Q: What does r²SCAN+rVV10 give for an m-Hf<sub>0.5</sub>Zr<sub>0.5</sub>O<sub>2</sub> (001) slab in vacuum (P21/c, 6 cation layers) (Hf and Zr in alternate planes, 2×1 cell, bare, doped with 1 Ta for Hf and 1 N for O per 53 Å² cell, dopants in the middle layers) (remark: not checked against measurements)?
A: The Ta solution energy with monoclinic TaON as source and monoclinic HfO<sub>2</sub> as sink is 0.504 eV per Ta.